Computed values

At the r2SCAN+rVV10 level, C7H8Cl3N in P21/c shows a volume of 11.2 Å³ per atom.